Simulation summary

Calculations on the gas-phase reaction WCl5(AsH3) → WCl5 + AsH3 with a collision-limit estimate on CCSD(T)//PBE0-D3(BJ) (remark: not checked against measurements; spin-orbit coupling is treated only roughly; at the collision or kT/h limit) yield an upper-limit estimate of log10(k_∞ / s⁻¹) at T = 400 °C of 13.1. With optB88-vdW//rev-vdW-DF2, we obtain for SiH2Cl adsorbed on Si-terminated CoSi2(111) precovered with 4.0 (Cp) per nm² (1.49 nm² cell) (remark: the same calculation in rev-vdW-DF2 missed its lab check on clean surfaces; the surface itself rearranges) an E_form (ref. SiH₄(g), HCl(g), H₂(g)) of -1.39 eV. Calculations on the gas-phase dissociative ionization e⁻ + In(allyl) → In⁺ + allyl + 2 e⁻ with ωB97M-V//ωB97X-D3(BJ) (remark: not checked against measurements; a structure keeps a stray imaginary mode) yield a thermochemical threshold at 0 K of 7.64 eV. Calculations on dissociative electron capture by gaseous Pt(CO)₄ to form the Pt(CO)₃⁻ anion and neutral CO with B2GP-PLYP-D3(BJ)//ωB97X-D3(BJ) (remark: not checked against measurements) yield a thermochemical threshold at 0 K of -0.59 eV. Calculations on the reaction CH3C* → CH3* + C* on Si-terminated HfSi(210) (axes b < c < a) with r2SCAN+rVV10//rev-vdW-DF2 (remark: the same calculation in rev-vdW-DF2 missed its lab check) yield a forward barrier E_a,fwd, referenced to the adsorbed reactant of 2.12 eV. With DFT (r2SCAN), we obtain for Sb-doped wurtzite GaN with Sb on 16.7% of cation sites (stress-free, one quasi-random Ga40Sb8N48 cell, single domain) (remark: not checked against measurements; the gap is narrow, which makes responses unsure) a C11 of 286 GPa, a C12 of 104 GPa, a C13 of 92 GPa, a C33 of 305 GPa and a C44 of 78 GPa. Calculations on Si-site Sn in low quartz (SiO₂) (charge 0, atom: O with 1 Si at 1.61 Å and 1 Sn at 1.91 Å, 1.9 Å from the defect) with DFT (r2SCAN) yield a ground-state Bader charge of O of -1.43 e and a change in O Bader charge relative to the perfect crystal of 0.19 e. Calculations on an O vacancy in amorphous In-Ga-Zn oxide (In:Ga:Zn = 4:2:3) (mean over sites) with HSE06 + transition-state theory with r2SCAN prefactors (remark: a learned potential made the glass; not checked against measurements) yield a base-10 logarithm of the transition-state-theory rate (per second) for the lowest-barrier vacancy hop, q = +2, 100 °C of 5.1, a base-10 logarithm of the transition-state-theory rate (per second) for the lowest-barrier vacancy hop, q = +2, 250 °C of 7.4 and a base-10 logarithm of the transition-state-theory rate (per second) for the lowest-barrier vacancy hop, q = +2, 400 °C of 8.7. Calculations on the vapor-phase conversion of TaCl₅ to Ta(N(CH₃)₂)Cl₄ by protonolysis with HN(CH₃)₂ (byproduct HCl) with transition-state theory with Eckart tunneling on r2SCAN-D4//ωB97X-D3(BJ) (remark: the same calculation in ωB97M-V missed its lab check on rates; the pair may be trapped as a complex) yield a log₁₀ of the second-order rate constant (cm³ molecule⁻¹ s⁻¹) in the infinite-pressure limit at 100 °C of -19.0, a log₁₀ of the second-order rate constant (cm³ molecule⁻¹ s⁻¹) in the infinite-pressure limit at 200 °C of -18.0, a log₁₀ of the second-order rate constant (cm³ molecule⁻¹ s⁻¹) in the infinite-pressure limit at 300 °C of -17.3 and a log₁₀ of the second-order rate constant (cm³ molecule⁻¹ s⁻¹) in the infinite-pressure limit at 400 °C of -16.8. With r2SCAN-D4//ωB97X-D3(BJ), we obtain for the gas-phase dissociative electron attachment e⁻ + BH2(SiMe3) → BH2⁻ + SiMe3 (remark: not checked against measurements; a ground state's spin is unsure) a thermochemical threshold at 0 K of 2.95 eV. Calculations on an interstitial Ru atom in monoclinic HfO₂ (net spin 2 μB at charge +4 and 1 μB at charge +3) with DD-r2SCAN (remark: an unsure charge correction; such values missed their lab check) yield an E_rel (q = +4, from the q = +3 geometry) of 0.94 eV, a Huang–Rhys factor in charge state +4, starting from the geometry of charge state +3 of 23, an energy of the effective phonon mode at charge +4, 1D configuration coordinate for the +4/+3 transition of 34 meV, an E_rel (q = +3, from the q = +4 geometry) of 1.00 eV, a Huang–Rhys factor in charge state +3, starting from the geometry of charge state +4 of 24 and an energy of the effective phonon mode at charge +3, 1D configuration coordinate for the +4/+3 transition of 34 meV. With B2GP-PLYP-D3(BJ)//ωB97X-D3(BJ), we obtain for gaseous MeNO2 (name: nitromethane) (remark: not checked against measurements) a vertical detachment energy (VDE) of the anion of 0.82 eV. Calculations on the intermediate in the aqueous cleavage of the Si-N bond of Si(NH2)2-NH in the ring Si(NH2)2NH(SiH2NH) (a cluster model of silicon nitride) by OH⁻ (3 further explicit waters, etchant at 1 mol/L, associative path; at this point: adduct) with ωB97M-V/SMD//B3LYP-D4 yield a Si-N WBO (bond to leaving group) of 0.70, a charge of the central Si in Knizia's intrinsic atomic orbital scheme of 1.70 e, an IAO charge on the leaving N of -1.19 e and a WBI(Si–O, new bond) of 0.55. Calculations on dissociative electron attachment to gas-phase Bi(SiH₃)₃ forming SiH₃⁻ and Bi(SiH₃)₂ with CCSD(T)//ωB97X-D3(BJ) (remark: not checked against measurements) yield a thermochemical threshold at 0 K of 0.83 eV. With RPBE on r2SCAN+rVV10 geometries, we obtain for single Cr atom on suspended 1H-MoS₂ monolayer with three S-column vacancies surrounding a single ring (remark: the same calculation in r2SCAN+rVV10 missed its lab check) a depth of the deepest binding site below the free-atom energy (positive if bound) of 2.93 eV, an E_TS − E_free atom for penetration through the sheet of -1.64 eV, a ΔE at the most stable site, relative to an adatom on the defect-free sheet of -2.10 eV and a saddle-point energy for permeation through the sheet, relative to an adatom on the pristine sheet of -0.81 eV. Calculations on tetragonal (P42/nmc) ZrO2 with Ga on 3.12% of the cation sites and Nb on 3.12% of the cation sites (stress-free, one quasi-random Zr30GaNbO64 cell) with DFT (PBEsol) (remark: not checked against measurements) yield a calculated energy gap (counting any defect levels) of 3.34 eV. Calculations on the gas-phase dissociative electron attachment e⁻ + AlMe(NEtMe) → AlMe + NEtMe⁻ with PBE0-D3(BJ)//ωB97X-D3(BJ) (remark: not checked against measurements) yield a thermochemical threshold at 0 K of 1.88 eV. Calculations on polar o-HfO₂ with 6.25% of the cations replaced by Fe and 1.56% of the O sites left vacant as compensation (stress-free, one quasi-random Hf30Fe2O63 cell, lowest unconstrained path found for polarization reversal in 32 formula units) with DFT (LDA) (remark: not checked against measurements) yield a polarization switching barrier of 41.1 meV per formula unit. With r2SCAN+rVV10, we obtain for the etch step *NH + HCl(g) → Cl (held as an anion, near the surface but with no covalent bond to it) + *NH-H (HCl splitting its H-Cl bond) on TiN(111), with a full layer of NH in the places of the next N (0.93 nm² cell) (remark: not checked against measurements) an adsorption energy before reaction (negative if bound) of -0.38 eV and a reaction energy from the separated reactants to the product of -0.75 eV. Calculations on Ag at the Σ13 (320)[001] symmetric tilt grain boundary in fcc Cu (one solute atom per 0.69 nm²) with DFT (r2SCAN) (remark: only its sign was checked against measurements) yield a solute-induced change in the work of separation per solute atom in the Rice-Wang model, solute staying where cleavage leaves it (negative = embrittling) of -0.11 eV and a change in the Griffith work of interfacial separation due to the solute (solute left at the site where cleavage finds it) of -0.03 J/m^2. With r2SCAN + spin-orbit coupling + Boltzmann transport with a constant mean free path, we obtain for orthorhombic AlHf₃N (Cmcm, No. 63) (r2SCAN structure, axes a < c < b) (remark: the same calculation in r2SCAN missed its lab check; so anisotropic that a polycrystal's value can lie far from the mean) an ordinary Hall coefficient R_0 at 295 K in a weak field parallel to a (negative for electron-like carriers) of 16.2 ×10⁻¹⁰ m³/C, a low-field ordinary Hall constant at 295 K for a field applied along the b direction (positive if hole-like) of 1.12 ×10⁻¹⁰ m³/C, a low-field ordinary Hall coefficient R_H at 295 K for B ∥ c of -1.72 ×10⁻¹⁰ m³/C and a low-field ordinary Hall constant at 295 K, averaged over field directions (positive if hole-like) of 5.20 ×10⁻¹⁰ m³/C. With r2SCAN-D4/SMD//B3LYP-D4, we obtain for the breaking of the Si-O bond in a cluster model of SiO₂, Si(OH)₃-OSiH₃, by aqueous H₂O₂ along a pathway that preserves the latter's O-O bond (3 further explicit waters, etchant at 1 mol/L, associative path) (remark: this method missed its lab check; in ωB97M-V/SMD it lies below a neighboring minimum, so is no barrier from that side) a relative Gibbs energy of TS1 (Si-O bond forming and H transfer, 25 °C, separated reactants taken as zero) of 54.6 kJ mol⁻¹. Calculations on the aqueous-phase reaction of H2O with the hydrogen-terminated Si10 cage that cleaves the SiH(OH)-Si bond at an edge site representing the (100) surface (3 further explicit waters, in pure water, direct path with no adduct) with LC-ωPBE-D3(BJ)/SMD//B3LYP-D4 (remark: this method missed its lab check) yield a Gibbs free energy of the reactant complex relative to the separated reactants at 25 °C of 10.9 kJ mol⁻¹, a Gibbs energy of the first transition state relative to the separated reactants (Si-O forms, Si-Si breaks and 2 H transfers, 25 °C) of 91.5 kJ/mol, a ΔG(separated reactants → intermediate) at 25 °C, with the bond cleaved and a new substituent on the central atom of 90.1 kJ mol⁻¹, a relative Gibbs energy of TS2 (2 H transfers, 25 °C, separated reactants = 0) of 92.1 kJ mol⁻¹ and a G(product complex) − G(separated reactants) at 25 °C of -51.5 kJ mol⁻¹. Calculations on an O atom (bonded to 1 In and 3 Zn; 3.10 Å from the defect) at an O vacancy (charge +2; the missing O was bonded to 4 In; nearest metals In at 1.8 Å, In at 2.2 Å, In at 2.2 Å, In at 2.8 Å and In at 3.6 Å) in amorphous multicomponent oxide with In, Ga and Zn cations in a mole ratio of 5:1:6 with DFT (r2SCAN) (remark: not checked against measurements; a learned potential made the glass; includes a lasting rearrangement of the glass; without the cell's charged background, about 0.2 eV higher per unit of positive charge; with the core hole its sign may differ) yield an initial-state oxygen 1s core-electron binding energy minus its mean value in the film without defects of 0.32 eV and an initial-state O 1s core-level binding energy shift relative to the same atom in the defect-free structure of -0.10 eV. With r2SCAN + harmonic transition-state theory, we obtain for a twofold-coordinated N with a dangling bond (bonded to two Si) near the Si₃N₄/Si(001) interface (0.4 Å into the Si from interface 1, total charge 0, reaction: N• + H2 → N-H + H) (remark: one path at one site in one model; the released atom ends up bonded, not free; the reactants have a lower arrangement; only H's modes are counted; no tunnelling; not checked against measurements) a ratio of forward rate constants for H and D, k_f(H)/k_f(D), at 125 °C of 2.1 and a ratio of forward rate constants for H and D, k_f(H)/k_f(D), at 400 °C of 1.9. With HSE06 on r2SCAN geometries, we obtain for a Ga atom (bonded to 4 O; 3.93 Å from the defect) at an O vacancy holding two H (charge 0; as two H on metals; the missing O was bonded to 3 Ga; nearest metals Ga at 2.0 Å, Ga at 2.0 Å, Ga at 2.5 Å, Ga at 3.2 Å and Ga at 3.6 Å) in amorphous InGaO_x (In/Ga = 1/5) (remark: such values missed their lab check; a learned potential made the glass) a NQCC C_Q for Ga-71 of -14.4 MHz. Calculations on the transition state for O diffusion into Si-terminated NiSi₂(111) (2.0 O atoms/nm², between its most stable site up to 2.58 Å deep and that 2.58 to 5.16 Å deep) with rev-vdW-DF2 yield an O local-mode frequency, lower of two normal to the migration path, host frozen of 351 1/cm and an O vib. freq. (fixed host, higher of 2 modes ⊥ to path) of 659 1/cm. Calculations on oxygen vacancy in 3:1:1 amorphous In-Ga-Zn oxide (In:Ga:Zn cation ratio) (168-atom sample no. 3) with DD-PBE0 + transition-state theory with r2SCAN prefactors (remark: a learned potential made the glass; not checked against measurements; the highest saddle's energy is only estimated) yield an Arrhenius E_a of defect diffusivity D, charge +2, 100–400 °C of 1.40 eV and a base-10 logarithm of the diffusivity prefactor D_0 in cm²/s in the +2 charge state, 100–400 °C of -1.0. Calculations on the reaction H₃PO₄ + Zr(OH)₃(NH₂) → NH₃ + Zr(OH)₃(OP(O)(OH)₂) in water (undissociated molecules at 1 mol/L in pure water, no explicit solvent) with r2SCAN-D4/SMD//B3LYP-D4 (remark: checked against only a few measurements) yield a G(products) − G(reactants) at 25 °C of -84.9 kJ mol⁻¹. With B3LYP-D4/C-PCM, we obtain for the aqueous cleavage of the Si-Ge bond of Si(OSiH3)(GeH3)2-GeH3 (a cluster model of SiGe under its native oxide) by water (3 further explicit waters, in pure water, direct path with no adduct) (remark: this method missed its lab check; ωB97M-V's barriers for Ge and SiGe are far above those from measured etch rates) a free energy rise between the two structures that determine the ωB97M-V barrier (25 °C) of 104.7 kJ mol⁻¹. With optB88-vdW//rev-vdW-DF2, we obtain for adsorbed BCl₂ on Ru(0001) with preadsorbed B at 23.6 atoms/nm² (1.02 nm² cell) (remark: the same calculation in rev-vdW-DF2 missed its lab check on clean surfaces; an adsorbed state may be short-lived; the layer has a lower arrangement that the search missed; the search may have missed a lower arrangement of the layer) an E_ads − E_ads(clean surface), positive if weaker of 0.12 eV. With optB88-vdW//rev-vdW-DF2, we obtain for the reaction MoCpCl* → Mo(Cp)* + Cl* on Mo(110) (remark: the same calculation in rev-vdW-DF2 missed its lab check) a forward barrier E_a,fwd, referenced to the adsorbed reactant of 0.39 eV.